Calculated properties

SevenNet-l3i5 (machine-learned potential) gives MnFe₂NiB₂ [Cmm2] an energy of formation of -0.32 eV/atom.

Measurements on KC8 (Fddd) find a formation enthalpy of -32.1 kJ/mol, or -0.037 eV/atom. r²SCAN predicts that KC8 [Fddd] (remark: doubtful: it includes the strain energy of another functional's geometry) has an energy of formation of -0.14 eV/atom.

LDA predicts that ordered Ge₂Al₀.₅In₀.₅N [P6̄m2] has an energy of formation of 0.16 eV/atom.

MACE-MPA-0 (machine-learned potential) gives a freestanding sheet of BiAs₃Se₃Te₃ an energy of formation of -0.11 eV/atom.

PBEsol gives LiCrPO₄ [I4̄] an energy of formation of -2.06 eV/atom.

PBE predicts that Mn₃Co₂O₅ [R3̄m] has an energy of formation of -1.01 eV/atom.

r2SCAN+D3(BJ) predicts that ordered Sn₀.₂₅Ge₀.₇₅ [P6̄m2] (remark: doubtful: it includes the strain energy of another functional's geometry) has an energy of formation of 0.06 eV/atom.

rev-vdW-DF2 gives Mg₃H₄O₅ [P3̄m1] an energy of formation of -2.03 eV/atom.

PBEsol predicts that Cd5SSe2Te2 [R3m] has an energy of formation of -0.48 eV/atom.

MACE-MPA-0 (machine-learned potential) gives HgTi3 [Pm-3m] an energy of formation of -0.04 eV/atom.

PBEsol gives Ge₆STe₅ [P1] an energy of formation of -0.12 eV/atom.

PBE gives FeLi₃ [Pm3̄m] an energy of formation of 0.41 eV/atom.

SCAN predicts that KCuAgI₃ [Pmm2] (remark: doubtful: it includes the strain energy of another functional's geometry) has an energy of formation of -0.79 eV/atom.

PBE+U gives Rb₂Na₄Mn₂O₅ [P4₂/mnm] an energy of formation of -1.54 eV/atom.

r2SCAN+rVV10 predicts that Ga₃Se₂S [Cm] (remark: doubtful: it includes the strain energy of another functional's geometry) has an energy of formation of -0.71 eV/atom.

PBE+U gives Cr₃Ni₉O₁₆ [P4̄m2] an energy of formation of -1.41 eV/atom.